Simulation summary

Calculations on YAgF4 (space group Cm) with derived from HSE06, and from the study of self-trapping (r2SCAN, with the carrier's self-interaction removed), with any spin-orbit correction yield a computed band gap (including any spin-orbit correction) minus the self-trapped hole level depth of 1.38 eV.